With ωB97M-V/SMD//B3LYP-D4, we obtain for the aqueous cleavage of the Al-O bond of Al(OH)2(H2O)-OAl(OH)2(H2O) (a cluster model of Al2O3) by Cl⁻ (3 further explicit waters, etchant at 1 mol/L, a path on which the metal first binds the new group) (remark: this method missed its lab check; the metal has fewer neighbors than in many solids, so may react far more easily than its film; the metal may hold too few waters; ωB97M-V's barriers on metals are below measured ones; forms with a further bridge, which can be much lower, were left out) a ΔG‡ at 25 °C (maximum rise in G from the reactants or any prior minimum) of 42.0 kJ mol⁻¹ and a log10 of the per-bond transition state theory rate in s⁻¹ at 25 °C in 1 M etchant of 5.4.

With LC-ωPBE-D3(BJ)/SMD//B3LYP-D4, we obtain for the reaction of aqueous HF with Si(GeH3)F2-H (a cluster model of SiGe) that breaks the Si-H bond (explicit solvation by 3 further H2O, 1 mol dm⁻³ etchant, by an associative mechanism) (remark: this method missed its lab check) a ΔG‡ at 25 °C (maximum rise in G from the reactants or any prior minimum) of 60.6 kJ mol⁻¹ and a log10 of the per-bond transition state theory rate in s⁻¹ at 25 °C in 1 M etchant of 2.2.

Calculations on the aqueous cleavage of the Si-N bond of Si(OSi(OH)3)(OH)2-NHSiH3 (a cluster model of nitride with silica on it) by HF2⁻ (extra explicit waters: 3, etchant: 1 M, mechanism: associative, path: alternative to the lowest found) with ωB97M-V/SMD//B3LYP-D4 (remark: this method missed its lab check; ωB97M-V's Si-N barriers are far below those from measured etch rates) yield a ΔG‡ at 25 °C (maximum rise in G from the reactants or any prior minimum) of 42.8 kJ mol⁻¹.

Calculations on the aqueous cleavage of the Si-N bond of Si(NHSiH3)2(NH2)-NHSiH3 (a cluster model of silicon nitride) by HF2⁻ (3 further explicit waters, etchant at 1 mol/L, associative path) with LC-ωPBE-D3(BJ)/SMD//B3LYP-D4 (remark: this method missed its lab check; probably overstates the barrier, as another protonated group would leave first; ωB97M-V's Si-N barriers are far below those from measured etch rates) yield a ΔG‡ at 25 °C (maximum rise in G from the reactants or any prior minimum) of 73.6 kJ mol⁻¹ and a log10 of the per-bond transition state theory rate in s⁻¹ at 25 °C in 1 M etchant of -0.1.

With ωB97M-V/SMD//B3LYP-D4, we obtain for the breaking of the germanium–germanium bond in GeH(SiH3)2-GeH3 (a molecular model of SiGe) by reaction with liquid water (3 additional explicit water molecules, pure water, direct pathway without an adduct) (remark: this method missed its lab check; ωB97M-V's barriers for Ge and SiGe are far above those from measured etch rates) a ΔG‡ at 25 °C (maximum rise in G from the reactants or any prior minimum) of 187.6 kJ mol⁻¹ and a per-bond log10 TST rate (rate in s⁻¹) in water alone at T = 25 °C of -20.1.

With ωB97M-V/C-PCM//B3LYP-D4, we obtain for the aqueous oxidation of the Si-C bond of Si(OH)3-CH2SiH3 (a cluster model of SiC or SiCO) by H2SO5 (3 further explicit waters, etchant at 1 mol/L, its parts already together, multistep oxidation) (remark: this method missed its lab check; probably too high, as this functional overestimates saddles with a long O-O bond) a ΔG‡ at 25 °C (maximum rise in G from the reactants or any prior minimum) of 147.9 kJ mol⁻¹ and a log10(k_Eyring/s⁻¹) per bond at 25 °C with 1 mol/L pre-associated etchant of -13.1.

With ωB97M-V/SMD//B3LYP-D4, we obtain for the aqueous cleavage of the Si-N bond of SiF3-N(SiH3)2 (a cluster model of silicon nitride) by HF with H3O⁺ (3 further explicit waters, etchant at 1 mol/L, its parts already together, associative path) (remark: this method missed its lab check; ωB97M-V's Si-N barriers are far below those from measured etch rates) a ΔG‡ at 25 °C (maximum rise in G from the reactants or any prior minimum) of 44.9 kJ mol⁻¹ and a log10(k_Eyring/s⁻¹) per bond at 25 °C with 1 mol/L pre-associated etchant of 4.9.

Calculations on the aqueous cleavage of the Ge-Si bond of GeF3-SiH3 (a cluster model of SiGe) by HF2⁻ (3 further explicit waters, etchant at 1 mol/L, associative path) with ωB97M-V/C-PCM//B3LYP-D4 (remark: this method missed its lab check; ωB97M-V's barriers for Ge and SiGe are far above those from measured etch rates) yield a ΔG‡ at 25 °C (maximum rise in G from the reactants or any prior minimum) of 136.5 kJ mol⁻¹ and a log10 of the per-bond transition state theory rate in s⁻¹ at 25 °C in 1 M etchant of -11.1.

Calculations on the breaking of the Sc-O bond in a cluster model of Sc2O3, Sc(OH)F(H2O)-OSc(OH)2(H2O), on reaction with HF2⁻ in the aqueous phase (explicit solvation by 3 further H2O, 1 mol dm⁻³ etchant, mechanism in which the metal first coordinates the new ligand) with LC-ωPBE-D3(BJ)/SMD//B3LYP-D4 (remark: this method missed its lab check; the metal has fewer neighbors than in many solids, so may react far more easily than its film; the metal may hold too few waters; ωB97M-V's barriers on metals are below measured ones; forms with a further bridge, which can be much lower, were left out) yield a ΔG‡ at 25 °C (maximum rise in G from the reactants or any prior minimum) of 52.2 kJ mol⁻¹ and a log10 of the per-bond transition state theory rate in s⁻¹ at 25 °C in 1 M etchant of 3.6.

Calculations on aqueous-phase Si–H scission of Si(OH)2F-H by HF (extra explicit waters: 3, etchant: 1 M, mechanism: associative, path: alternative to the lowest found) with r²SCAN-D4/SMD//B3LYP-D4 (remark: this method missed its lab check) yield a ΔG‡ at 25 °C (maximum rise in G from the reactants or any prior minimum) of 52.1 kJ mol⁻¹.

With ωB97M-V/SMD//B3LYP-D4, we obtain for the aqueous cleavage of the Si-Si bond of Si(OH)3-SiH3 (a cluster model of silicon) by water (3 further explicit waters, in pure water, associative path) (remark: this method missed its lab check) a ΔG‡ at 25 °C (maximum rise in G from the reactants or any prior minimum) of 97.6 kJ mol⁻¹ and a per-bond log10 TST rate (rate in s⁻¹) in water alone at T = 25 °C of -4.3.

Calculations on the breaking of the Ga-O bond in a cluster model of Ga2O3, Ga(OH)2(H2O)-OGa(OH)2(H2O), on reaction with HCl in the aqueous phase (with 3 extra waters treated explicitly, 1 mol L⁻¹ preassembled etchant, metal first coordinates the incoming group) with PBE0-D3(BJ)/SMD//B3LYP-D4 (remark: this method missed its lab check; the metal has fewer neighbors than in many solids, so may react far more easily than its film; the metal may hold too few waters; ωB97M-V's barriers on metals are below measured ones; forms with a further bridge, which can be much lower, were left out) yield a ΔG‡ at 25 °C (maximum rise in G from the reactants or any prior minimum) of 31.7 kJ mol⁻¹ and a log10(k_Eyring/s⁻¹) per bond at 25 °C with 1 mol/L pre-associated etchant of 7.2.

With LC-ωPBE-D3(BJ)/SMD//B3LYP-D4, we obtain for the oxidation of the Si–Ge bond in the SiGe cluster model SiF3-GeH3 by HO2⁻ in water (1 M etchant, 3 extra explicit solvent waters, competing path to the lowest found, oxidation in multiple steps) (remark: this method missed its lab check; rough, as a constrained structure stands in for a saddle; ωB97M-V's barriers for Ge and SiGe are far above those from measured etch rates) a ΔG‡ at 25 °C (maximum rise in G from the reactants or any prior minimum) of 71.5 kJ mol⁻¹.

Calculations on the aqueous cleavage of the Ge-Ge bond of Ge(GeH3)(OH)2-GeH3 (a cluster model of germanium) by water (helped by F⁻) (extra explicit waters: 3, etchant: 1 M, mechanism: associative, path: alternative to the lowest found) with ωB97M-V/C-PCM//B3LYP-D4 (remark: this method missed its lab check; ωB97M-V's barriers for Ge and SiGe are far above those from measured etch rates) yield a ΔG‡ at 25 °C (maximum rise in G from the reactants or any prior minimum) of 107.1 kJ mol⁻¹.

With ωB97M-V/C-PCM//B3LYP-D4, we obtain for the reaction Ga(OH)2(H2O)-OGa(OH)2(H2O) + HO2⁻ (aq, Ga-O cleavage, anion O-O bond kept, Ga2O3 cluster model) (explicit solvation by 3 further H2O, 1 mol dm⁻³ etchant, mechanism in which the metal first coordinates the new ligand) (remark: this method missed its lab check; the metal has fewer neighbors than in many solids, so may react far more easily than its film; the metal may hold too few waters; ωB97M-V's barriers on metals are below measured ones; forms with a further bridge, which can be much lower, were left out) a ΔG‡ at 25 °C (maximum rise in G from the reactants or any prior minimum) of 41.4 kJ mol⁻¹ and a log10 of the per-bond transition state theory rate in s⁻¹ at 25 °C in 1 M etchant of 5.5.

With r²SCAN-D4/SMD//B3LYP-D4, we obtain for the aqueous cleavage of the Si-O bond of SiF2-O in the ring SiF2O(SiH2O) (a cluster model of strained SiO2) by acid hydrolysis with H3O⁺ (explicit solvation by 3 further H2O, 1 mol dm⁻³ etchant, by an associative mechanism) (remark: this method missed its lab check; rough, as its top isn't a saddle; probably too high, as the hydronium must stay beside the bond) a ΔG‡ at 25 °C (maximum rise in G from the reactants or any prior minimum) of 34.0 kJ mol⁻¹ and a log10 of the per-bond transition state theory rate in s⁻¹ at 25 °C in 1 M etchant of 6.8.